DFT results

According to VASP (HSE06 single points, Freysoldt), ZrO2 at Δμ(O) = −4 eV with an atom missing from a fourfold-coordinated site adjacent to titanium has an E_rel (first electron) of 1.08 eV and an optical ionisation energy of the first captured electron of 2.92 eV.
According to DFT-HSE06, three-coordinate oxygen vacancy neighboring aluminum in the polar HfO2 polymorph at a relative chemical potential Δμ(O) of −3 eV has an E_rel (first electron) of 1.18 eV, an effective electron correlation energy U of 0.237 eV and an E_binding of 1.33 eV.
According to VASP (PBEsol, Makov-Payne), four-coordinate Cl adjacent to Ge in Y2O3 (Δμ(O) = −4 eV) has an E_rel (first electron) of 1.42 eV, an optical ionisation energy of the first captured electron of 3.02 eV and an effective electron correlation energy U of -0.570 eV.